Simulation summary

formula	symmetry	system	method	remark	result
SSc2Si	R-3m	-	SevenNet-l3i5 (machine-learned potential)	without LO-TO splitting	highest-frequency Γ mode without LO–TO splitting 336 cm⁻¹
B3InN2P2	Pmm2	+1.5% biaxial strain parallel to (010)	rev-vdW-DF2	-	volume per atom 14.5 Å^3/atom
AsCs2F6Na	Fm-3m	-	PET-MAD-S 1.6 (machine-learned potential)	-	G_VRH 20.78 GPa; Hill Young's modulus EH 53.09 GPa; C11 62.87 GPa; C12 28.16 GPa; C44 23.45 GPa; Poisson's ratio (Voigt–Reuss–Hill average) 0.277
delta-Ni2Si	-	-0.75% biaxial strain parallel to (100)	DFT-LDA	-	electronic density of states near the Fermi level (within about 0.4 eV) 0.393 states/eV per atom